{"compound": "Ba2O3Zr", "space_group": "Immm, orthorhombic", "method": "r2SCAN", "modulus of elasticity in shear [GPa]": 44, "E-modulus [GPa]": 113}
{"compound": "Hf5FeSb2", "space_group": "I4/mcm", "method": "r2SCAN", "calculated density [g/cc]": 12.07, "energy relative to the most stable decomposition products [meV/atom]": 18, "cohesive energy per atom [eV atom⁻¹]": 5.64, "DOS at EF [per eV per atom]": 0.74}
{"compound": "Rb2YPd5As2", "space_group": "Cmcm", "method": "r2SCAN", "volume [A^3/atom]": 22.6}
{"compound": "S3SeSnSr3", "space_group": "Cm, monoclinic", "method": "r2SCAN", "calculated density [g/cc]": 4.08, "energy relative to the most stable decomposition products [meV/atom]": 16, "cohesive energy per atom [eV atom⁻¹]": 4.45}